Computed values

With r2SCAN, we obtain for Na2LiO9 (Imm2) a mean interatomic distance between sodium and its 6 nearest neighbouring atoms of 2.400 Å. Calculations on Na2LiN9 (C2/m) with PBEsol yield a mean interatomic distance between sodium and its 6 nearest neighbouring atoms of 2.480 Å and a mean interatomic distance between lithium and its 6 nearest neighbouring atoms of 2.288 Å.